First-principles data

Compound & Symmetry & Functional & E$_{form}$ [eV atom⁻¹] \\
\hline
Zn$_6$Ga$_{10}$Ge$_9$N$_{26}$ & P3 & r2SCAN & -0.4 \\
Li7Sr8Mg3Ga8Al14N31 & P1 & r2SCAN & -1.1 \\
Mn$_2$Ni$_4$GaSn & P4/mmm & r2SCAN & -0.3 \\
CsCdHfPSe$_2$ & Cmcm & r2SCAN+rVV10 & -1.1 \\